DFT results

Compound & Symmetry & Theory & Distance to the next valence band of its spin [eV] \\
\hline
monoclinic YCuF$_5$ & C2/c, #15 & r2SCAN meta-GGA & 0.64 \\